HISS run on interstitial H near the interface of Al2O3 on cation-terminated In0.5Ga0.5As(001), 0.1 Å into the amorphous Al2O3 from interface 1, the upper cation-terminated (001) face of In0.5Ga0.5As against Al2O3, bonded to 1 O at charge +1, bonded to 1 O at charge -1 (remark: one site in one model; one charge is only metastable; the H stays a proton, with its electrons on the stack's own atoms; its depth differs with its charge; the same calculation in HSE06 missed its lab check) finished: transition level above valence band of In0.5Ga0.5As (+1/0) = 1.54 eV, transition level above valence band of In0.5Ga0.5As (+1/-1) = 1.29 eV